Computed values

rev-vdW-DF2//r2SCAN+rVV10 predicts that the etch step (*O)2SiF(OH) + HF(g) + H2O(g) → (*O)SiF2(OH) + *OH + H2O(g) (HF breaking the Si-O back bond, with H2O as the proton's relay) on amorphous SiO2 with 4.1 OH per nm² (at a site where one Si atom starts bonded to F at 1.59, O at 1.59, O at 1.61, O at 1.63 Å, 1.45 nm² cell) (remark: r2SCAN+rVV10 missed its lab check on barriers; a better way to the gas may need less; one patch of a glass that a learned potential made; one site of one small amorphous model; the reference surface relaxed to a lower form; the surface is metastable, as it has a lower form) has an overall barrier including desorption (largest rise from any state to a later one) of 0.90 eV.